{"formula": "Sc4ZrN5", "sg": "I4/m", "case": "neutral N vacancy", "xc": "DFT (r2SCAN)", "total magnetic moment change ΔM upon vacancy formation [μ_B]": 0.00}
{"formula": "In4AgBa(150)", "sg": "Cmcm", "xc": "DFT (r2SCAN)", "work function φ [eV]": 3.44}
{"formula": "InCd15Se16", "sg": "Im-3m", "xc": "B3LYP", "D_calc [g cm⁻³]": 6.52, "decomposition energy ΔEd (compound minus competing phases) [meV atom⁻¹]": 227}
{"formula": "AlNbO4", "sg": "Pbcn", "case": "neutral O vacancy, O-rich", "xc": "DFT (r2SCAN)", "E_form [eV]": 6.48}
{"formula": "Sc4SeS4", "sg": "C2/m", "xc": "r²SCAN+rVV10", "compression modulus [GPa]": 76}
{"formula": "Fe4CoGa2", "sg": "R-3m", "case": "(10-17) surface", "xc": "DFT (r2SCAN)", "work function φ [eV]": 4.66}
{"formula": "AlTi4N3", "sg": "P63/mmc", "case": "(10-10) surface", "xc": "DFT (r2SCAN)", "ΔE_ads(CO) at the r²SCAN level [eV]": -1.68}
{"formula": "Be16Hg15MgTe32", "sg": "I-4", "xc": "HSEsol", "magnetization M [μB per atom]": 0.00}